First-principles data

Bi3Sb3Se4Te5 (P1, no. 1), arsenic on the selenium site (As_Se) (next to 3 Bi), 1 in 8 / PBE+D3(BJ) / ΔE_sub: 1.00 eV